First-principles data

- Ta(NH2)Cp(CO) adsorbed on N-terminated ε-TaN(10-11): rev-vdW-DF2 shortest adsorbate-to-substrate Ta–N bond distance 2.09 Å, shortest Ta-Ta bond length at the adsorbate/surface interface 2.90 Å, shortest adsorbate-to-substrate C–Ta bond distance 2.23 Å, shortest adsorbate-to-substrate O–Ta bond distance 2.05 Å, shortest adsorbate-to-substrate N–Ta bond distance 2.16 Å, r_max(Ta–C), adsorbate-internal bonds 2.46 Å